Calculated properties

- a free-standing (101) film of 8 cation layers cut from polar orthorhombic (Pca21) Hf0.5Zr0.5O2, polar axis c, Hf and Zr in alternate planes, at -3% biaxial strain, bare, faces named by its polarization as cut: r2SCAN+rVV10 (remark: not checked against measurements; the film left that phase as it relaxed, and what it became depends on the search) mean bond length of O bound to 2 cations (at the polarization's negative face) 1.98 Å, mean Bader charge of O bound to 2 cations (at the polarization's negative face) -1.23 e, mean bond length of O bound to 3 cations (at the polarization's negative face) 2.09 Å, mean Bader charge of O bound to 3 cations (at the polarization's negative face) -1.30 e